DFT results

bare amorphous InGaZnO4, etch step *ZnF + HF(g) → *ZnF-F + H (on 1 O) (HF splitting its H-F bond; once the site has reacted with 1 HF), at a site with one Zn that starts bonded to F at 1.96, O at 1.96, O at 1.98 and O at 2.04 Å, 1.16 nm² cell
functional: r2SCAN+rVV10
remark: one patch of a glass that a learned potential made; the reference surface relaxed to a lower form
bond length d_Zn–F in the product for the bond formed in the reaction: 1.91 Å